Calculated properties

## α-Al2O3 (space group R-3c), Fe on Al's site, charge 0, spin 5/2, about C3 symmetry, nucleus: Al with 6 O at 1.84 to 1.97 Å, 3.22 Å from the atom with the most spin, mean of 3 alike
PBEsol on HSE06 geometries results
remark: the isotropic part lacks core polarization
²⁷Al Fermi contact coupling A_iso: 1.45 MHz
²⁷Al anisotropic hyperfine constant b (A∥ = a + 2b): 0.66 MHz

## Pca2_1 HfO2:(La,Ce) with 6.25% La and 3.12% Ce on the cation sublattice and 1.56% charge-compensating V_O on the O sublattice, stress-free, one SQS (Hf29La2CeO63), homogeneous switching, polar layers become spacers and spacers become polar
r2SCAN+rVV10 results
remark: another path to the same state is lower
V‡ per cation site: 35.91 Å3
calculated VBM–CBM gap (at the transition state): 2.42 eV